Computed values

We ran SevenNet-0 (machine-learned potential) on Te substituting for S (Te_S) in 1T-VS₂ (1 in 18) (remark: doubtful: it includes the strain energy of another functional's geometry) and found that its substitution energy is 0.22 eV.

We ran DFT (PBEsol) on In substituting for Si (In_Si) in Mo₅B₂Si in Fmmm (1 in 4) and found that its substitution energy is 3.40 eV.

We ran DFT (PBEsol) on O substituting for N (next to 3 In and 3 Sc) in Sc2In2GaN5 in R3m (1 in 20) and found that its substitution energy is -2.56 eV.

We ran DFT (PBE) on Zn substituting for Ni (Zn_Ni) in NiSi in Pmmn (1 in 16) (remark: doubtful: it includes the strain energy of another functional's geometry) and found that its substitution energy is 2.30 eV.

When Ga substituting for Ge (Ga_Ge) (site 2 of 2) in GeSi₇ in Pm (1 in 4) is calculated with AM05 (remark: doubtful: it includes the strain energy of another functional's geometry), the substitution energy is 0.59 eV.

When N substituting for As (N_As) in zinc-blende InAs (1 in 16) is calculated with rev-vdW-DF2 (remark: doubtful: it includes the strain energy of another functional's geometry), the substitution energy is 1.14 eV.

We ran PET-MAD-S 1.6 (machine-learned potential) on Ag substituting for Cu (Ag_Cu) in GaCd₂CuS₄ in I4̄2m (1 in 5) and found that its substitution energy is 0.18 eV.

When In substituting for Zn (In_Zn) in stannite-type SnZnCu₂S₄ (1 in 4) is calculated with PET-OMAD-S+D3(BJ) (machine-learned potential), the substitution energy is 0.87 eV.

We ran MACE-MPA-0 (machine-learned potential) on I substituting for Se in HfTiSe2Te2 in P2/m (1 in 8) (remark: doubtful: it includes the strain energy of another functional's geometry) and found that its substitution energy is 0.24 eV.

When P substituting for O (P_O) (next to 6 Mg) in ZnCdMg₆O₈ in P4/mmm (1 in 16) is calculated with PBE+D3(BJ) (remark: doubtful: it includes the strain energy of another functional's geometry), the substitution energy is 8.14 eV.

When Ge substituting for Al (Ge_Al) in AlInCu₂O₄ in R3̄m (1 in 4) is calculated with DFT (PBE) (remark: doubtful: it includes the strain energy of another functional's geometry), the substitution energy is 4.42 eV.

When Cl substituting for S in a sheet of WSSe (1 in 12) is calculated with DFT (PBEsol) (remark: doubtful), the substitution energy is 1.64 eV.